A metal with a share of the trapped electrons at an O vacancy holding one H (charge -1; with two electrons trapped on metals) in amorphous In-Ga-Zn oxide (In:Ga:Zn = 2:1:3) was studied in HSE06 ΔSCF on r²SCAN geometries (remark: not checked against measurements; a learned potential made the glass; without the cell's charged background, about 0.2 eV higher per unit of positive charge; most sites may ionize in a larger cell; some sites include a lasting rearrangement of the glass; most sites are probably less stable than at charge +1), where its Ga 2p core-level shift (CLS) averaged over 6 Ga sites and referenced to the mean Ga binding energy in the defect-free film equals -0.66 eV, its Ga 2p BE shift vs. the defect-free film's Ga mean (lowest of 6 Ga sites) equals -1.02 eV and its Ga 2p chemical shift with respect to the average Ga 2p binding energy in the defect-free film, highest of 6 sites where that atom is gallium equals -0.24 eV.